In2Ti2O7 (C2/m), conduction electrons / r²SCAN with spin–orbit coupling / thermopower at 300 K for a doping level of 1e+18 cm⁻³: -676 μV K⁻¹ / thermopower at 300 K for a doping level of 1e+19 cm⁻³: -478 μV K⁻¹ / thermopower at 300 K for a doping level of 1e+20 cm⁻³: -288 μV K⁻¹ / thermopower at 300 K for a doping level of 1e+21 cm⁻³: -118 μV K⁻¹
Rb2P3 (Fmmm) / r²SCAN+rVV10 / rms displacement u_rms of Rb along [100] at T = 298 K: 0.158 Å / root-mean-square displacement of rubidium atoms along b at 298 K: 0.145 Å / root mean square atomic displacement (Rb, ∥ c, 298 K): 0.163 Å / rms displacement u_rms of P along [100] at T = 298 K: 0.125 Å / root-mean-square displacement of phosphorus atoms along b at 298 K: 0.196 Å / root mean square atomic displacement (P, ∥ c, 298 K): 0.134 Å
AgPdF3 (P2_1/m) / r²SCAN / ε(0): 7.2
Cd2SeS (I-42d) / r²SCAN+rVV10 and r²SCAN / dimensionless Fröhlich coupling strength for electrons: 0.445 / conduction-band polaron binding energy: 14 meV / conduction-band polaron mass: 0.13 m_0 / dimensionless Fröhlich hole–phonon coupling constant: 1.10 / hole polaron binding energy: 34 meV / effective LO phonon energy ħω_LO: 31 meV
L12 Ni3Ge (Pm-3m), at 600 K / r²SCAN / force from third-order IFCs as % of that from second-order IFCs at classical thermal displacements: 23 / % of heat-carrying phonon scattering from 4ph processes: 21 / percentage contribution of tunneling to thermal conductivity: 7
ZnAlPS (R3m) / r²SCAN / highest polar LO phonon frequency: 498 cm^-1
Cu2P7 (C2/m) / r²SCAN / one-dimensional rms displacement of Cu atoms at 0 K: 0.046 Å / one-dimensional rms displacement of P atoms at 0 K: 0.047 Å
aluminum tantalate (AlTaO4) (I4_1md) / r²SCAN / ε(0): 29.5